Pd2Pb [P6_3/mmc], +2% biaxial strain in the (0001) plane / PBEsol (remark: doubtful: the average over energy may be far from the value at the Fermi level itself, and can even change the other way) / mean density of states in a window of roughly ±0.2 eV centred on E_F: 0.497 states/eV per atom
Ag2AuAl [P4/mmm] / AM05 / mean density of states in a window of roughly ±0.2 eV centred on E_F: 0.285 states/eV per atom / mean carrier speed at the Fermi energy: 9.398 10⁵ m/s / G_H: 26.73 GPa / polycrystalline Young's modulus (Hill): 74.93 GPa / elastic modulus C11: 167.7 GPa / elastic modulus C12: 92.37 GPa
Rh5Pt4 [I4/mmm], +1.5% uniaxial strain along [110] / r2SCAN / mean density of states in a window of roughly ±0.2 eV centred on E_F: 1.698 states/eV per atom / total energy per atom referenced to zero strain: 2.556 meV/atom / uniaxial normal stress (compression negative): 3.804 GPa
Pd3Ni2 [C2/c], spins ferromagnetic / r2SCAN / mean density of states in a window of roughly ±0.2 eV centred on E_F: 0.886 states/eV per atom / degree of spin polarisation around E_F: -73.13 % / highest spin magnetic moment among all atomic sites: 1.057 Bohr magnetons
CoNi2Se4 [C2/m], +1% biaxial strain in the (010) plane / vdW-DF-cx / mean density of states in a window of roughly ±0.2 eV centred on E_F: 0.658 states/eV per atom
In5N3PAs [R3m] / rMS-RPBEl (remark: doubtful) / mean density of states in a window of roughly ±0.2 eV centred on E_F: 0.075 states/eV per atom
Cr2Fe [Fmmm] / LDA (VWN) / mean density of states in a window of roughly ±0.2 eV centred on E_F: 0.944 states/eV per atom / mean carrier speed at the Fermi energy: 3.693 10⁵ m/s / degree of spin polarisation around E_F: 5.70 % / highest spin magnetic moment among all atomic sites: 1.732 Bohr magnetons
Fe (elemental iron) [Fm-3m] / PBEsol+SOC / mean density of states in a window of roughly ±0.2 eV centred on E_F: 1.644 states/eV per atom / highest spin magnetic moment among all atomic sites: 0.420 Bohr magnetons / maximum absolute local orbital moment: 0.010 Bohr magnetons [measured: Fe (γ, Fm-3m): ordered moment 0.7 μB (for Fe, neutron diffraction)]
Sc4AsO4 [I4/m] / PBEsol / mean density of states in a window of roughly ±0.2 eV centred on E_F: 0.244 states/eV per atom
Y4NiGa3 [Imm2], on the lattice of Y4PtGa3 / HSE06 / mean density of states in a window of roughly ±0.2 eV centred on E_F: 0.575 states/eV per atom
Ni3Cu2Ga [Cmmm], +3% uniaxial strain along [001] / PBEsol / mean density of states in a window of roughly ±0.2 eV centred on E_F: 0.594 states/eV per atom / total energy per atom referenced to zero strain: 2.250 meV/atom / uniaxial normal stress (compression negative): 2.208 GPa
NbMoRuCo [F-43m], -2.4% uniaxial strain along [111] / r2SCAN / mean density of states in a window of roughly ±0.2 eV centred on E_F: 0.880 states/eV per atom / mean carrier speed at the Fermi energy: 3.239 10⁵ m/s / degree of spin polarisation around E_F: 2.86 % / highest spin magnetic moment among all atomic sites: 1.933 Bohr magnetons